Computed values

An O atom (bonded to 2 In and 2 Ga; 3.30 Å from the defect) at interstitial H (charge -1; as H on metal; nearest metals In at 1.8 Å, In at 2.1 Å, Zn at 2.9 Å, In at 3.4 Å and In at 3.5 Å) in amorphous InGaZnO4 of low density (5.53 g/cm³) was studied in DFT (r2SCAN) (remark: such values missed their lab check; a learned potential made the glass; usually not the lowest form at this charge), where its nuclear quadrupole coupling constant C_Q of ¹⁷O equals 2.71 MHz and its EFG asymmetry parameter η equals 0.79.